We ran r2SCAN+rVV10 on orthorhombic GaMgO4V (space group Imma) (remark: doubtful: it includes the strain energy of another functional's geometry) and found that its energy of formation is -2.66 eV/atom.
We ran PET-OMAD-S (machine-learned potential) on Pb4SnS3Se2 (space group I4/mmm) and found that its energy of formation is -0.51 eV/atom.
When monoclinic C12H14N2O2Se4 (space group P21/c) is calculated with TM (remark: doubtful: it includes the strain energy of another functional's geometry), the energy of formation is -0.13 eV/atom.
When monoclinic Mo3NbSSe7 (space group Pm) is calculated with rev-vdW-DF2, the energy of formation is -0.77 eV/atom.
When BeZnSi2As4 (space group I-42m) is calculated with DFT-HSE06 (remark: doubtful: it includes the strain energy of another functional's geometry), the energy of formation is -0.27 eV/atom.
When Ag2ZnSiSeTe3 (space group Cm) is calculated with DFT-HSE06, the energy of formation is -0.31 eV/atom.
When hexagonal Ni3PtSi2 (space group P-6m2) is calculated with DFT-r2SCAN, the energy of formation is -0.43 eV/atom.
When SnPt3Te8 (space group C2/m) is calculated with MACE-MPA-0 (machine-learned potential) (remark: doubtful: it includes the strain energy of another functional's geometry), the energy of formation is -0.35 eV/atom.